First-principles data

At the transition-state theory on RPBE//r2SCAN+rVV10 level, the reaction O-H* + ZrCl4 → O-ZrCl3* + HCl (first ligand exchange) on OH-functionalized Si(100)-(2×1) with one OH/H pair on each dimer, identically oriented throughout the row (in-plane supercell area of 1.18 nm²) (remark: r2SCAN+rVV10 missed its lab check on barriers) shows a log10 of the barrier-crossing rate in s⁻¹ per vacant site from the gas phase at 400 °C and 1 Torr of -5.0.
At the transition-state theory on rev-vdW-DF2//r2SCAN+rVV10 level, the reaction O-AlMe2* + O3 → O-AlMe(CH2-OOOH)* (oxidant's insertion; following O-H* + AlMe3 → O-AlMe2* + CH4; the grafted Al is bonded to one O and one OH of the surface) on hydroxylated α-cristobalite SiO$_{2}$(101) with 4.9 single silanols per nm² (A = 1.63 nm² per surface cell) (remark: not checked against measurements; a lower path may exist; one determinant describes ozone poorly) shows a log10 r (r in s⁻¹ per free site), from the gas phase at 1 Torr and 100 °C of -3.4, a log10 r (r in s⁻¹ per free site), from the gas phase at 1 Torr and 200 °C of -2.2, a log10 r (r in s⁻¹ per free site), from the gas phase at 1 Torr and 300 °C of -1.5, a log10 r (r in s⁻¹ per free site), from the gas phase at 1 Torr and 400 °C of -0.9, a log10 of the rate coefficient in s⁻¹ for crossing the barrier out of the adsorbed state at 100 °C of 1.7 and a log10 of the rate coefficient in s⁻¹ for crossing the barrier out of the adsorbed state at 200 °C of 3.9.